First-principles data

W(NtBu)2(NMe2)2 adsorbed on bare AlN(10-10), coverage 0.59 per nm², intact; r2SCAN+rVV10 (remark: at best metastable, as a reacted form is lower in r2SCAN+rVV10); shortest adsorbate–surface W–N distance: 2.14 Å; shortest adsorbate–surface N–Al distance: 1.92 Å; largest W-N bond length change, adsorbed minus free molecule: 0.288 Å; largest C-N bond length change, adsorbed minus free molecule: 0.036 Å; largest C-H bond length change, adsorbed minus free molecule: 0.010 Å